{"formula": "copper–technetium neutral-atom pair in isolation", "case": "lowest-lying state found, classical elastic scattering, repulsive part of the interaction, vs. relative kinetic energy", "xc": "scalar-relativistic PBE0", "remark": "not checked against measurements", "σ_m at 100 eV [Å²]": 3.89, "σ_m at 300 eV [Å²]": 2.46, "σ_m at 1000 eV [Å²]": 1.39, "σ_m at 3000 eV [Å²]": 0.757}
{"formula": "fluorine–lutetium neutral-atom pair in isolation", "case": "lowest-lying state found, classical elastic scattering, repulsive part of the interaction, vs. relative kinetic energy", "xc": "scalar-relativistic MP2", "remark": "not checked against measurements", "σ_m at 100 eV [Å²]": 2.85, "σ_m at 300 eV [Å²]": 1.77, "σ_m at 1000 eV [Å²]": 0.946, "σ_m at 3000 eV [Å²]": 0.467}
{"formula": "an isolated pair of neutral S and Lu atoms", "case": "lowest electronic state found, classical scattering by the repulsive part of the potential, by centre-of-mass energy", "xc": "scalar-relativistic MP2", "remark": "not checked against measurements; less sure, as one determinant describes the pair poorly", "σ_m at 100 eV [Å²]": 3.97, "σ_m at 300 eV [Å²]": 2.46, "σ_m at 1000 eV [Å²]": 1.29}
{"formula": "an isolated pair of neutral Xe and Hg atoms", "case": "lowest electronic state found, classical scattering by the repulsive part of the potential, by centre-of-mass energy", "xc": "scalar-relativistic LDA", "remark": "not checked against measurements", "σ_m at 100 eV [Å²]": 6.05, "σ_m at 300 eV [Å²]": 3.96, "σ_m at 1000 eV [Å²]": 2.32, "σ_m at 3000 eV [Å²]": 1.29}
{"formula": "thallium–bismuth neutral-atom pair in isolation", "case": "lowest-lying state found, classical elastic scattering, repulsive part of the interaction, vs. relative kinetic energy", "xc": "scalar-relativistic MP2", "remark": "not checked against measurements", "σ_m at 100 eV [Å²]": 6.32, "σ_m at 300 eV [Å²]": 4.28}
{"formula": "beryllium–potassium neutral-atom pair in isolation", "case": "lowest-lying state found, classical elastic scattering, repulsive part of the interaction, vs. relative kinetic energy", "xc": "scalar-relativistic CCSD(T)", "remark": "not checked against measurements", "σ_m at 100 eV [Å²]": 2.01, "σ_m at 300 eV [Å²]": 0.922, "σ_m at 1000 eV [Å²]": 0.349, "σ_m at 3000 eV [Å²]": 0.123}
{"formula": "oxygen–lanthanum neutral-atom pair in isolation", "case": "lowest-lying state found, classical elastic scattering, repulsive part of the interaction, vs. relative kinetic energy", "xc": "scalar-relativistic r²SCAN", "remark": "not checked against measurements; the basis may hold a barely bound electron too tightly", "σ_m at 3000 eV [Å²]": 0.430}
{"formula": "chlorine–tungsten neutral-atom pair in isolation", "case": "lowest-lying state found, classical elastic scattering, repulsive part of the interaction, vs. relative kinetic energy", "xc": "scalar-relativistic ωB97M-V", "remark": "not checked against measurements", "σ_m at 100 eV [Å²]": 4.14, "σ_m at 300 eV [Å²]": 2.57, "σ_m at 1000 eV [Å²]": 1.37, "σ_m at 3000 eV [Å²]": 0.705}